At the r²SCAN level, monoclinic (P21/c) HfO2 (clamped to the polar phase's (001) plane at +1% biaxial strain, in its own lowest orientation) (remark: not checked against measurements) shows a ΔE relative to the polar Pca2_1 film of -55.6 meV per formula unit.